Simulation summary

Q: What does DFT-LDA give for Ag (space group Fm-3m)?
A: The mean Fermi speed is 14.30 10⁵ m/s.